Calculated properties

* bare 4H-SiC(11-20), N atom (bonded to 2 C, and to Si of the surface) of intact adsorbed pyridine, 0.93 nm⁻² coverage: r²SCAN ΔSCF on r²SCAN+rVV10 geometries (remark: not checked against measurements) N 1s binding energy shift referenced to N bonded to 2 C in gaseous C5H5N -1.66 eV, initial-state part of the N 1s shift (relative to N bonded to 2 C in gaseous pyridine) 0.42 eV, final-state (screening) part of the N 1s shift (relative to N bonded to 2 C in gaseous pyridine) -2.08 eV